| Crystal | Symmetry | Method | Result |
|---|---|---|---|
| Ca3Se2Te | P-3m1 | PET-OMat-S+D3(BJ) (machine-learned potential) | Hill shear modulus 31.85 GPa; Young's modulus (Voigt–Reuss–Hill average) 78.34 GPa; elastic stiffness coefficient c11 87.95 GPa; elastic stiffness coefficient c12 24.89 GPa; elastic stiffness coefficient c13 32.32 GPa; elastic stiffness coefficient c33 79.66 GPa |
| YHfCu4Al2 | P-6m2 | MACE-MPA-0 (machine-learned potential) | Hill shear modulus 48.80 GPa; Young's modulus (Voigt–Reuss–Hill average) 125.8 GPa; elastic stiffness coefficient c11 176.1 GPa; elastic stiffness coefficient c12 76.21 GPa; elastic stiffness coefficient c13 65.32 GPa; elastic stiffness coefficient c33 138.0 GPa |
| Ta10VCr | C2/m | PET-OMat-S (machine-learned potential) | Hill shear modulus 39.71 GPa; Young's modulus (Voigt–Reuss–Hill average) 111.3 GPa; Voigt-Reuss-Hill Poisson ratio ν_VRH 0.401; speed of sound (longitudinal, polycrystalline) 3.978 km/s; transverse elastic wave velocity in the polycrystal 1.615 km/s; Debye temperature from elastic constants 210.2 K |
| LuBiO2S | P3m1 | PET-OMAD-S (machine-learned potential) | Hill shear modulus 58.72 GPa; Young's modulus (Voigt–Reuss–Hill average) 147.4 GPa; elastic stiffness coefficient c11 175.6 GPa; elastic stiffness coefficient c12 59.27 GPa; elastic stiffness coefficient c13 63.02 GPa; elastic stiffness coefficient c33 182.6 GPa |